Computed values

Within RPA+ on r2SCAN's orbitals, vacancy-mediated La diffusion on the Hf sublattice in polar orthorhombic HfO2 (net charge -5) (remark: The r2SCAN search in 96 sites also met a path whose top is at only about 2.7 eV; this method missed its lab check) is found to have a barrier height for (0 1 0) in-plane migration of 3.28 eV.